Computed values

When WGeO4 in Pnna is calculated with DFT-PBEsol, the heat of formation is -1.86 eV per atom.
We ran DFT-r2SCAN on FeBaSeO6 in P312 (remark: doubtful: two programs disagree under PBEsol) and found that its heat of formation is -1.63 eV per atom.